At the MACE-MPA-0 (machine-learned potential) level, Ti<sub>2</sub>Ru<sub>2</sub>CoCuAl<sub>2</sub> in P-4m2 (P-4m2 ordering, 67% unlike pairs) shows a relative energy vs. the P-4m2 ordering with 100% heteroatomic pairs of -11.14 meV atom⁻¹. At the DFT-HSE06 level, InB<sub>3</sub>N<sub>4</sub> in Amm2 shows a lattice parameter a of 2.640 Å, a b lattice parameter of 7.074 Å, a c lattice constant of 8.317 Å, a density ρ of 4.346 g cm⁻³, an avg. NN distance r<sub>NN</sub> of 1.526 Å and a shortest bond length from N to its first coordination sphere of 1.321 Å.